Simulation summary

Crystal & Space group & System & Functional & Remark & Result \\
\hline
TaMo4 & I4/m & +3.6% biaxial strain in the (001) plane, other dimensions held & EAM (force field) & - & lowest zone-centre optic mode frequency (negative when imaginary) 124.8 cm⁻¹ \\
tetragonal Cu1 Pd5 & P4/mmm & - & DFT (PBEsol) & - & lowest zone-centre optic mode frequency (negative when imaginary) 76.26 cm⁻¹ \\
cubic Co1 Ga1 Mn2 & F$\bar{4}$3m & +3.6% (001) biaxial strain, out-of-plane dimension fixed & DFT (PBEsol) & doubtful & lowest zone-centre optic mode frequency (negative when imaginary) 190.5 cm⁻¹ \\
tetragonal Li2 O4 P1 Tl1 & I$\bar{4}$2m & uniaxial strain ε = -1.5% along [100] & LDA+SOC & - & lowest zone-centre optic mode frequency (negative when imaginary) 59.59 cm⁻¹ \\
orthorhombic Ag2 S4 Si1 Sr1 & I222 & - & PET-OMat-S (machine-learned potential) & - & lowest zone-centre optic mode frequency (negative when imaginary) 47.20 cm⁻¹ \\
SrUO4 & R-3m & - & N12 & - & lowest zone-centre optic mode frequency (negative when imaginary) 123.3 cm⁻¹; ε$_∞$ (isotropic average) 6.295; static refractive index n(0) averaged over directions 2.509; birefringence Δn (n$_e$ − n$_o$) -0.479 \\
Hg7Se6Te & R3m & on the lattice of Cd7Se6Te & MACE-MPA-0 (machine-learned potential) & - & lowest zone-centre optic mode frequency (negative when imaginary) 13.50 cm⁻¹ \\
tetragonal As4 Cd1 Si2 Zn1 & I$\bar{4}$ & under biaxial strain of -1% in the (100) plane & PET-MAD-S 1.6 (machine-learned potential) & - & lowest zone-centre optic mode frequency (negative when imaginary) 63.94 cm⁻¹ \\